compound, symmetry, case, functional, remark, result
V2SiSb3, "P-4m2, No. 115", -, DFT-HSE06, -, electronic DOS in a window of about ±0.2 eV centered on the Fermi energy 0.310 states/eV per atom
Ga5PAsSb3, "R3m, No. 160", under biaxial strain of -1.6% in the (10-10) plane, DFT-PBEsol, -, volume 25.1 A^3/atom
C11b HfPd2, -, -, N12, without LO-TO splitting, top zone-centre optical mode 186 1/cm
BiGaO3, "R-3, No. 148", -, rVV10, doubtful: it relaxed to a cell whose proportions differ from the given one's by over 8%, K_0 58 GPa
CsRbLa2O4, "P-6m2, No. 187", -, DFT-PBEsol, -, "n_avg (long-wavelength limit, mean over directions) 2.012; signed birefringence (n_ε − n_ω) -0.119"
FrBa2F5, I4/mmm, on the lattice of FrPb2F5, r2SCAN+SOC, -, calculated band gap 6.52 eV
SiBiSe3, "P-31m, No. 162", -, rVV10, without LO-TO splitting, top zone-centre optical mode 510 1/cm
MnNi2CuN, P4/mmm, -, MACE-MPA-0 (machine-learned potential), not the ground state, lowest ω_opt(Γ) (< 0 if imaginary) 97.01 1/cm